Interstitial K (K_i) in FeSi-type RuSi [P213, no. 198] was studied in DD-RSH-CAM (remark: an unsure finite-size correction; the carriers may be the host's own; a lower state may be missing; the guest may have taken a host atom's site; spin-orbit coupling matters here, and is left out; this method missed its lab check), where its ε(1+/0) − Ev equals 0.12 eV and its Ec − ε(1+/0) equals 0.35 eV.
A P-on-N substitution (P_N) in wurtzite AlN [P63mc, no. 186] (μ_tot(q = +3) = 1 μB, μ_tot(q = +2) = 0 μB) was studied in DD-r2SCAN (remark: the same atoms are lower as another defect), where its ε(3+/2+) − Ev equals 0.75 eV and its Ec − ε(3+/2+) equals 5.90 eV.
Within r2SCAN, Cl on C's site next to interstitial N in 4H-SiC [P63mc] (in its lowest form at each charge) (remark: its two charges lie on unlike sites or axes; one charge would lose its carrier to a band; not checked against measurements) is found to have an ε(0/1-) − Ev of 2.96 eV, a dε(0/-1)/dP, referenced to the VBM of 6 meV/GPa and a pressure coefficient of EC − ε(0/-1) of -4 meV/GPa.
Within DD-r2SCAN, Al on Zn's site next to a vacancy of Ga in InGaZnO4 [P2/m] (with its cations ordered, net spin 1 μB at charge -1 and 0 μB at charge -2) (remark: one charge is never the lowest (negative U); the same atoms are lower as another defect) is found to have an ε(1-/2-) − Ev of 2.09 eV and an Ec − ε(1-/2-) of 1.99 eV.
Within DD-RSH-CAM, B on Ce's site in ceria (CeO2) [Fm-3m] (remark: r2SCAN misplaces the host's 4f levels; this method missed its lab check) is found to have an ε(3+/1+) − Ev of 1.95 eV, an Ec − ε(3+/1+) of 3.18 eV, an ε(1+/1-) − Ev of 2.01 eV and an Ec − ε(1+/1-) of 3.13 eV.
a vacancy of Pt beside an adatom of H in free-standing monolayer 1T-PtSe2 was studied in rev-vdW-DF2 (remark: the same atoms are lower as another defect; such values missed their lab check), where its ε(1+/0) − Ev equals 0.54 eV, its Ec − ε(1+/0) equals 0.76 eV and its (+1/0) charge transition level relative to the vacuum level equals -5.32 eV.
Within r2SCAN+rVV10 with HSE06 band edges + a polaron self-interaction correction, a Li-on-Al substitution (Li_Al) in cubic AlSb (remark: spin-orbit coupling matters here, and is left out; may be too deep) is found to have an ε(1-/2-) − Ev of 0.62 eV and an Ec − ε(1-/2-) of 1.13 eV.
Within DD-RSH-CAM, a vanadium-on-Ba substitution in tetragonal perovskite BaTiO3 (remark: the perfect host is probably unstable at 0 K; less sure for a partly filled d or f shell; this method missed its lab check) is found to have an ε(3+/1+) − Ev of 1.84 eV, an Ec − ε(3+/1+) of 2.47 eV, an ε(1+/0) − Ev of 3.65 eV and an Ec − ε(1+/0) of 0.66 eV.
Within r2SCAN, O on As's site next to a vacancy of As in zinc-blende GaAs [F-43m] (net spin 1 μB at charge +1 and 0 μB at charge 0, in a metastable form at charge +1) (remark: one charge is never the lowest (negative U); this method missed its lab check) is found to have an ε(1+/0) − Ev of 0.18 eV and an Ec − ε(1+/0) of 0.77 eV.
A defect pair of an Al-on-Ge substitution and an Al-on-Ge substitution (Al_Ge–Al_Ge) in rutile GeO2 [P42/mnm, no. 136] (global-minimum configuration found for each charge state) was studied in HSEsol (remark: the pair may not be bound; not checked against measurements), where its ε(1-/2-) − Ev equals 0.79 eV, its dε(-1/-2)/dP, referenced to the VBM equals 4 meV/GPa and its pressure coefficient of EC − ε(-1/-2) equals 48 meV/GPa.
Within DD-r2SCAN, N on O's site in θ-Al2O3 [C2/m] (on the O site with 3 Al neighbours at a mean 1.83 Å, net spin 0 μB at charge +3 and 1 μB at charge +2) (remark: it has rearranged away from the named sites; the same atoms are lower as another defect) is found to have an ε(3+/2+) − Ev of 1.34 eV and an Ec − ε(3+/2+) of 7.31 eV.
Within HSE06, C on O's site next to F on O's site in α-quartz SiO2 [P3221] (net spin 0 μB at charge +1 and 1 μB at charge 0) is found to have an ε(1+/0) − Ev of 1.47 eV and an Ec − ε(1+/0) of 6.35 eV.
A Pb-on-Zn substitution (Pb_Zn) in zinc blende ZnSe (global-minimum configuration found for each charge state) was studied in r2SCAN (remark: not checked against measurements), where its ε(2+/1+) − Ev equals 0.01 eV, its dε(+2/+1)/dP, referenced to the VBM equals -4 meV/GPa and its pressure coefficient of EC − ε(+2/+1) equals 69 meV/GPa.
Within DD-RSH-CAM, a Br-on-N substitution (Br_N) in YAl3N4 [Cm, no. 8] (ordered alloy, Wyckoff position 2a, coordinated by 4 Al at an average distance of 2.02 Å) (remark: a lower state may be missing; a less sure level; may be too shallow) is found to have an ε(2+/1+) − Ev of 3.64 eV and an Ec − ε(2+/1+) of 0.62 eV.
Be on C's site next to N on C's site in C [Fd-3m] (in its lowest form at each charge) was studied in DD-r2SCAN, where its ε(1+/0) − Ev equals 0.30 eV, its dε(+1/0)/dP, referenced to the VBM equals -2 meV/GPa and its pressure coefficient of EC − ε(+1/0) equals 7 meV/GPa.
Within HISS, a Si-on-La substitution (Si_La) in A-type La2O3 (overall spin moment 1 μB when the defect charge is 0, 0 μB when it is -1, metastable arrangement when it is 0) (remark: one charge is never the lowest (negative U); this method missed its lab check) is found to have an ε(0/1-) − Ev of 4.27 eV and an Ec − ε(0/1-) of 1.63 eV.
Within DD-RSH-CAM, a Ca-on-Be substitution (Ca_Be) in wurtzite BeO [P63mc, no. 186] (remark: the carriers may be the host's own; the host's gap may be too wide) is found to have an ε(1+/0) − Ev of 1.62 eV, an Ec − ε(1+/0) of 10.05 eV, an ε(0/2-) − Ev of 10.38 eV and an Ec − ε(0/2-) of 1.28 eV.
Within r2SCAN with HSE06 band edges, a Ta-on-Zr substitution (Ta_Zr) in zircon-type ZrSiO4 (remark: spin-orbit coupling matters here, and is left out; less sure for a partly filled d or f shell; the host's gap may be too narrow; this method missed its lab check) is found to have an ε(1+/0) − Ev of 4.82 eV and an Ec − ε(1+/0) of 1.63 eV.
A defect pair of a Si self-interstitial and substitutional Au (Si_i–Au_Si) in c-Si (μ_tot(q = +1) = 0 μB, μ_tot(q = 0) = 1 μB) was studied in HSE06 (remark: it has rearranged away from the named sites; one charge is never the lowest (negative U)), where its ε(1+/0) − Ev equals 0.96 eV and its Ec − ε(1+/0) equals 0.18 eV.
Within G0W0 from r2SCAN + r2SCAN relaxation energies, Sr on Al's site in Ga3AlP4 [P-43m] (an ordered alloy) (remark: not converged with the cell's size; not checked against measurements) is found to have an ε(0/1-) − Ev of 0.72 eV.
Within G0W0 from r2SCAN + r2SCAN relaxation energies, interstitial Pd in MgZn3Se4 [P-43m] (an ordered alloy) (remark: a lower state may be missing; less sure for a partly filled d or f shell; the host's gap may be too narrow; not converged with the cell's size; not checked against measurements) is found to have an ε(1+/0) − Ev of 1.02 eV.
A Ca-on-Ge substitution (Ca_Ge) in zinc blende GeSi was studied in HSE06 (remark: not converged with the cell's size; a charge may not be stable), where its ε(1+/0) − Ev equals 0.18 eV and its Ec − ε(1+/0) equals 0.91 eV.
F on Sb's site in Al4Sb3As [P-43m] (an ordered alloy) was studied in DD-RSH-CAM (remark: spin-orbit coupling matters here, and is left out), where its ε(2+/0) − Ev equals 0.33 eV and its Ec − ε(2+/0) equals 1.14 eV.
Within DD-RSH-CAM, a Cd-on-Ga substitution (Cd_Ga) in GaAlSb2 [P-4m2, no. 115] (atomically ordered alloy) (remark: spin-orbit coupling matters here, and is left out; may be too deep; this method missed its lab check) is found to have an ε(0/1-) − Ev of 0.22 eV and an Ec − ε(0/1-) of 0.94 eV.
Within r2SCAN+rVV10 on r2SCAN geometries, one additional La atom in a low-density amorphous SiO2 network (cell average, taking the minimum-energy configuration from each cell) (remark: not checked against measurements; the glass is a bond-switching model) is found to have an ε(2+/1+) − Ev of 1.99 eV and an ε(1+/0) − Ev of 4.92 eV.
P on N's site next to interstitial F in wurtzite GaN [P63mc] (net spin 0 μB at charge +3 and 1 μB at charge +2, in a metastable form at charge +3) was studied in DD-r2SCAN (remark: it has rearranged away from the named sites; one charge is never the lowest (negative U)), where its ε(3+/2+) − Ev equals 0.30 eV and its Ec − ε(3+/2+) equals 3.39 eV.
A defect pair of an O vacancy and a Na-on-Zn substitution (V_O–Na_Zn) in wurtzite ZnO [P63mc, no. 186] (μ_tot(q = +1) = 0 μB, μ_tot(q = 0) = 1 μB) was studied in r2SCAN (remark: one charge is never the lowest (negative U); one charge would lose its carrier to a band; this method missed its lab check), where its ε(1+/0) − Ev equals 1.42 eV and its Ec − ε(1+/0) equals -0.16 eV.
A defect pair of a Mg-on-Ga substitution and a Cd-on-Ga substitution (Mg_Ga–Cd_Ga) in cubic GaP (global-minimum configuration found for each charge state) was studied in DD-r2SCAN (remark: the pair may not be bound; not checked against measurements), where its ε(1-/2-) − Ev equals 0.55 eV, its dε(-1/-2)/dP, referenced to the VBM equals 3 meV/GPa and its pressure coefficient of EC − ε(-1/-2) equals -21 meV/GPa.
Within r2SCAN+rVV10 with HSE06 band edges, interstitial Pd (Pd_i) in gamma-InSe [R3m, no. 160] (remark: a lower state may be missing; less sure for a partly filled d or f shell) is found to have an ε(1+/0) − Ev of 0.15 eV and an Ec − ε(1+/0) of 1.00 eV.
Within r2SCAN, an additional cobalt atom in the amorphous GeSe matrix (cell average, taking the minimum-energy configuration from each cell) (remark: not checked against measurements; a learned potential made the glass; charge or spin leaves the guest in some cells; an electronic state is unsure) is found to have an ε(0/1-) − Ev of 0.64 eV.
B on Si's site next to C on N's site in β-Si3N4 [P63/m] (on the N site with 3 Si neighbours at a mean 1.73 Å, net spin 0 μB at charge 0 and 1 μB at charge -1) was studied in HISS (remark: this method missed its lab check), where its ε(0/1-) − Ev equals 1.97 eV and its Ec − ε(0/1-) equals 4.65 eV.
Within r2SCAN+rVV10 with HSE06 band edges + a hydrogenic model with r2SCAN's band mass, a Be-on-Bi substitution (Be_Bi) in rhombohedral Bi2Se3 (remark: spin-orbit coupling matters here, and is left out; this method missed its lab check) is found to have an ε(0/1-) − Ev of 0.00 eV and an Ec − ε(0/1-) of 0.81 eV.